## TiTaSb (space group I4/mmm), +5.4% shear strain between [001] and [110]
DFT-LDA results
density of states N(E) averaged over approximately E_F ± 0.2 eV: 0.616 states/eV per atom
E_strained − E_unstrained: 5.759 meV atom⁻¹
τ: 1.858 GPa

## AlPt₂V (space group Fm3̄m, #225), keeping the VNi₂Al lattice
LDA (VWN) results
density of states N(E) averaged over approximately E_F ± 0.2 eV: 1.109 states/eV per atom
mean magnitude of the group velocity on the Fermi surface: 3.241 10⁵ m/s
maximum local spin moment: 0.000 μB

## ordered In₀.₄Al₀.₆P₀.₂As₀.₈ (space group I4̄m2, #119), [001]–[100] shear strain: +3.6%
r2SCAN meta-GGA results
total (electronic + ionic) dielectric constant: 11.8

## Li2ZnSiSe2S2 (space group C2)
HSE06 hybrid DFT results
electron band mass: 0.48 mₑ

## RbAgInF6 (space group C2)
HSE06 hybrid DFT results
lowest optical phonon frequency at Γ (imaginary shown as negative): 63.65 cm^-1

## Sb₄AlNAs₄ (space group I4̄, #82)
rSCAN results
density of states N(E) averaged over approximately E_F ± 0.2 eV: 0.077 states/eV per atom

## Sn₂Ti₃S₅Se₅ (space group P3m1, #156)
r2SCAN+rVV10 results
E_form: -1.04 eV/atom

## spinel In₂CdO₄
MGGAC results
calculated minimum vertical band gap: 1.959 eV

## Mo₂V₃ (space group R3̄m, #166), -1.5% [0001] uniaxial strain
HSE06 hybrid DFT results
density of states N(E) averaged over approximately E_F ± 0.2 eV: 0.589 states/eV per atom
E_strained − E_unstrained: 1.842 meV atom⁻¹
uniaxial stress (tension positive): -2.552 GPa

## Sn₃Ge₄C (space group P3m1, #156), +2% [0001] uniaxial strain
PBEsol+D3(BJ) results
remark: doubtful
density of states N(E) averaged over approximately E_F ± 0.2 eV: 0.142 states/eV per atom

## Pt₄HfSe₉Te (space group P3m1, #156)
r2SCAN+D3(BJ) results
remark: without LO-TO splitting
highest optical phonon frequency at Γ: 234 cm^-1

## Rh₆W₂MoMg₃ (space group Cmmm, #65)
r2SCAN+rVV10 results
density of states N(E) averaged over approximately E_F ± 0.4 eV: 0.569 states/eV per atom

## ordered SiSbTe₀.₅Se₂.₅ (space group P1, #1), pressure: 2 GPa
r2SCAN+D3(BJ) results
mean atomic volume: 25.7 A^3/atom

## AlLuSi (space group Cmcm, #63)
HISS results
density of states N(E) averaged over approximately E_F ± 0.2 eV: 0.242 states/eV per atom

## Pb₄CGe₃ (space group P4̄m2, #115)
r2SCAN meta-GGA results
remark: without LO-TO splitting
highest optical phonon frequency at Γ: 382 cm^-1

## Sr₄N₂HI (space group R3̄m, #166)
LDA (VWN) results
calculated bandgap energy: 1.90 eV

## HfZn₂O₄ (space group Cmmm, #65)
DFT (PBEsol) results
remark: doubtful: two programs disagree under PBEsol; without LO-TO splitting
highest optical phonon frequency at Γ: 678 cm^-1

## Zn₂HgBeTe₄ (space group P4̄m2, #115)
DFT-LDA results
remark: doubtful: it includes the strain energy of another functional's geometry
E_form: -0.26 eV/atom

## 3R-NbS₂
HSE06+D3(BJ) results
mean atomic volume: 18.1 A^3/atom

## Mg₂SrP₂ (space group P3̄m1, #164), +0.8% [0001] uniaxial strain
DFT-LDA results
mean atomic volume: 22.4 A^3/atom

## ordered ZrTa₀.₅Nb₂.₅O₆ (space group P1, #1)
DFT (PBEsol) results
remark: doubtful
electron band mass: 2.11 mₑ

## PdGaSn (space group F-43m), on the lattice of PdAlSn
HSE03 results
remark: without LO-TO splitting
highest optical phonon frequency at Γ: 172 cm^-1

## SnBePAs (space group I2₁2₁2₁, #24)
DFT (PBEsol) results
E_form: -0.19 eV/atom

## Al₂ZnNi₃ (space group P4/mmm, #123)
r2SCAN meta-GGA results
ρ_ab (phonon-limited, 300 K): 7.080 μΩ·cm
phonon contribution to the c-axis resistivity at 300 K: 7.344 μΩ·cm
electron-phonon interaction constant lambda: 0.271
electronic MFP λ_e (T = 300 K): 14.15 nm